DFT results

CaZn2N2 [P-3m1, No. 164]
functional: r²SCAN
high-frequency dielectric constant ε∞ (r2SCAN): 6.97

Cu2B2Se3S [C2, No. 5]
functional: r²SCAN
high-frequency dielectric constant ε∞ (r2SCAN): 8.62

silver perrhenate [I4_1/a, No. 88]
functional: r²SCAN
high-frequency dielectric constant ε∞ (r2SCAN): 4.53

Ga2TeS2 [I41md]
functional: r²SCAN
high-frequency dielectric constant ε∞ (r2SCAN): 5.83

monocalcium aluminate [P2_1/m, No. 11]
functional: r²SCAN
high-frequency dielectric constant ε∞ (r2SCAN): 3.08

silver metagermanate [P2_12_12_1, No. 19]
functional: r²SCAN
high-frequency dielectric constant ε∞ (r2SCAN): 5.43

YMoN3 [Pna2_1, No. 33]
functional: r²SCAN
high-frequency dielectric constant ε∞ (r2SCAN): 11.33

Hg2SiTe4 [I-4]
functional: r²SCAN
high-frequency dielectric constant ε∞ (r2SCAN): 11.37

BaZnPF [P4/nmm, No. 129]
functional: r²SCAN
high-frequency dielectric constant ε∞ (r2SCAN): 6.41

Cd3BeTe4 [P-43m, No. 215]
functional: r²SCAN
high-frequency dielectric constant ε∞ (r2SCAN): 7.42

cobalt arsenic sulfide [P2_13, No. 198]
functional: r²SCAN
high-frequency dielectric constant ε∞ (r2SCAN): 18.81

Ca3Ge2As4 [P21/c]
functional: r²SCAN
high-frequency dielectric constant ε∞ (r2SCAN): 10.37

monoclinic copper germanium sulfide
functional: r²SCAN
high-frequency dielectric constant ε∞ (r2SCAN): 11.52

Ga6SnTe10 [C2]
functional: r²SCAN
high-frequency dielectric constant ε∞ (r2SCAN): 9.79

MgCdTeSe [R3m, No. 160]
functional: r²SCAN
high-frequency dielectric constant ε∞ (r2SCAN): 5.75

niobium iron antimonide half-Heusler
functional: r²SCAN
high-frequency dielectric constant ε∞ (r2SCAN): 22.03

FeSi-type RuGe
functional: r²SCAN
high-frequency dielectric constant ε∞ (r2SCAN): 43.01

KNaLaTaO5 [P4/nmm, No. 129]
functional: r²SCAN
high-frequency dielectric constant ε∞ (r2SCAN): 3.31

ZnAlON [Pmn2_1, No. 31]
functional: r²SCAN
high-frequency dielectric constant ε∞ (r2SCAN): 4.10

BaSrPb2O6 [Pmc2_1, No. 26]
functional: r²SCAN
high-frequency dielectric constant ε∞ (r2SCAN): 6.22

barium tellurite [P2_1/m, No. 11]
functional: r²SCAN
high-frequency dielectric constant ε∞ (r2SCAN): 3.72

BeAl2SiN4 [Pc, No. 7]
functional: r²SCAN
high-frequency dielectric constant ε∞ (r2SCAN): 4.23

CuPt-type In0.5Ga0.5P
functional: r²SCAN
high-frequency dielectric constant ε∞ (r2SCAN): 9.71

ZnBe3Te4 [P-43m, No. 215]
functional: r²SCAN
high-frequency dielectric constant ε∞ (r2SCAN): 7.11

Ca2Sn3O8 [C2/m, No. 12]
functional: r²SCAN
high-frequency dielectric constant ε∞ (r2SCAN): 3.45

Tl2PbZrS4 [C2/c, No. 15]
functional: r²SCAN
high-frequency dielectric constant ε∞ (r2SCAN): 9.11

tripotassium tetracyanocuprate [R3c, No. 161]
functional: r²SCAN
high-frequency dielectric constant ε∞ (r2SCAN): 2.55

chalcopyrite zinc tin phosphide [I-42d, No. 122]
functional: r²SCAN
high-frequency dielectric constant ε∞ (r2SCAN): 10.54
experimental value: electronic permittivity 8.08 (chalcopyrite, 300 K)

CuGa2AsTe2 [Cmc21]
functional: r²SCAN
high-frequency dielectric constant ε∞ (r2SCAN): 13.20

CaPbZr2O6 [P1, No. 1]
functional: r²SCAN
high-frequency dielectric constant ε∞ (r2SCAN): 4.91

Zn2AlO2N [Cmc21]
functional: r²SCAN
high-frequency dielectric constant ε∞ (r2SCAN): 4.13

lanthanum yttrium oxide [R3c, No. 161]
functional: r²SCAN
high-frequency dielectric constant ε∞ (r2SCAN): 4.13